We ran DD-PBE0 on HSE06 geometries on substitutional nitrogen on the oxygen site in rutile GeO₂ (charge 0, spin 1/2, about C2v symmetry, nucleus: Ge with 6 O at 1.88 to 1.91 Å, 4.35 Å from the atom with the most spin) and found that its quadrupole coupling eQVzz/h of ⁷³Ge is 13.9 MHz and its net spin on the atom (in its Voronoi cell) is -0.001 electrons.
When substitutional germanium on the aluminum site in corundum (Al₂O₃) (charge 0, spin 1/2, about C3 symmetry, nucleus: Ge with 6 O at 1.97 to 2.12 Å, part of the defect and with the most spin) is calculated with r²SCAN on HSE06 geometries (remark: this charge is never the stable one), the quadrupole coupling eQVzz/h of ⁷³Ge is -11.9 MHz and the net spin on the atom (in its Voronoi cell) is 0.389 electrons.
We ran DD-PBE0 on HSE06 geometries on substitutional germanium on the silicon site in β-Si₃N₄ (charge -1, spin 1/2, about Cs symmetry, nucleus: Ge with 4 N at 1.88 to 1.92 Å, part of the defect and with the most spin) (remark: this charge is never the stable one) and found that its quadrupole coupling eQVzz/h of ⁷³Ge is -24.4 MHz and its net spin on the atom (in its Voronoi cell) is 0.343 electrons.